HSE12s gives Hf4Fe4Cu2Rh2AlIn3 (Fmm2) ((001)-plane biaxial strain: -0.5%) a magnetic moment per atom of 0.34 μB per atom.

r2SCAN predicts that CoPt2Ni8 (C2/m) ((010)-plane biaxial strain: -1%) has a magnetic moment per atom of 0.76 μB per atom.

LDA gives TiCo4Pt3 (I4/mmm) (under an applied pressure of 9 GPa) a magnetic moment per atom of 0.63 μB per atom.

r²SCAN+rVV10 gives V2Sn3SSe9 (P3m1) a magnetic moment per atom of 0.14 μB per atom.

r2SCAN predicts that Fe3PdNi12 (P4/mmm) (+1.5% [001]/[110] shear strain) has a magnetic moment per atom of 1.10 μB per atom.

r2SCAN predicts that BaCr2O5 (Pmmn) (+1.5% uniaxial strain along [001]) has a magnetic moment per atom of 0.00 μB per atom.

HSE06 gives Mn2Ru4SiGe (P4/mmm) a magnetic moment per atom of 0.79 μB per atom.

HSE06 predicts that Pb2VMo2Se10 (P-3m1) has a magnetic moment per atom of 0.06 μB per atom.